Calculated properties

VIr2Ni2 (space group C2/m) by DFT (PBEsol) → formation energy -0.3 eV per atom
barium strontium zinc silicide BaSrZnSi (space group R3m) by DFT (PBEsol) → formation energy -0.3 eV per atom
Sn$_{2}$Cd$_{3}$SSe$_{4}$ (space group Imm2) by PET-OMat-S (machine-learned potential) → formation energy -0.5 eV per atom
CdZn$_{2}$PBr$_{3}$ (space group Pm) by DFT (PBEsol) → formation energy -0.7 eV per atom